dissociative electron attachment to gas-phase Ru(NH₂)₂ forming NH₂⁻ and Ru(NH₂) | ωB97M-V//ωB97X-D3(BJ) (remark: not checked against measurements; a ground state's spin is unsure) | E_th (thermochemical, 0 K): 2.42 eV
Ir (Fm-3m), free-standing 1.16 nm thick (100) film, 6 atomic layers, with 6.7 O atoms/nm² adsorbed in an ordered layer on the top face, 300 K, current along [001] | RPBE on rescaled r2SCAN geometries (remark: not checked against measurements) | ballistic electrical conductance per unit transverse length: 19.7 G₀/nm | ballistic conductance per unit area: 1.31 ×10¹⁵ S/m² | ratio of ballistic conductance per cross-sectional area to that of the bulk: 0.650 | (σ/τ)/(σ/τ)_bulk at equal constant τ: 0.379 | ballistic conductance relative to the clean film along the same crystal direction: 0.763